First-principles data

r2SCAN gives La2RhIrGa4 (Amm2, #38) a DOS at the Fermi level of 0.62 per eV per atom.